According to HSE06, LiBaScF6 (space group #216) has a calculated energy gap of 9.2 eV.
According to r²SCAN, YbPdAl (space group #63) has a magnetic moment of 0.0 μ_B/atom.
At the r2SCAN, for one domain at 0 K level, BaNdGaO4 (space group #19) shows an absolute value of the piezoelectric charge constant d33 along the c axis of 0.0 pC/N.
At the r²SCAN level, MgRh2O4 (space group #10) shows a calculated energy gap of 0.9 eV.
According to r²SCAN, Ba2Bi2O5 (space group P21/c) has an E_f of -2.1 eV/atom.
At the PBEsol level, MoP2 (molybdenum diphosphide) (space group #12) shows a phonon-limited resistivity along the most conductive direction at 300 K of 21.86 micro-ohm cm, a ρ_max/ρ_min over crystal directions of 4.85, a resistivity due to phonon scattering at 77 K, calculated with Ziman's formula of 3.47 micro-ohm cm, a relative temperature coefficient of the electron-phonon resistivity, d(ln ρ)/dT, at 300 K of 0.41 % per K, an electron momentum relaxation time at 300 K (Drude model) of 16.7 fs and a DFT-PBEsol intraband plasma frequency of 2.58 eV.
According to r²SCAN, Y4PSe3 (space group I4/mmm) has an electrical resistivity due to phonon scattering at 300 K in the direction of highest conductivity, calculated with r²SCAN of 18.45 micro-ohm cm and an electron–phonon resistivity ρe-ph at 300 K times mass density of 125.0 μΩ cm g/cm³.
At the r2SCAN+rVV10 level, RbTlSrCr2O8 (space group #160) shows a volume of 15 Å3/atom.